Simulation summary

| compound | case | functional | remark | smallest bonded Hf–O distance [angstrom] | Hf-O bond length (max) [angstrom] | d(Hf–Cl_ads) [angstrom] |
|---|---|---|---|---|---|---|
| hydroxyl-terminated monoclinic HfO2 (-111) (terminal OH: 2.3 nm⁻², bridging OH: 2.3 nm⁻², H2O: 2.3 nm⁻²) | surface Hf atom (bonded to 6 O, and to Cl of the adsorbate; 1.9 Å below the adsorbate-free surface's top heavy atom; one of 2 alike) beside reacted SiCl4 (split into Cl3Si (on Hf and O) and Cl (with no bond to the surface)), 0.76 nm⁻² coverage | r²SCAN+rVV10 | other products may be lower | 2.00 | 2.32 | 2.67 |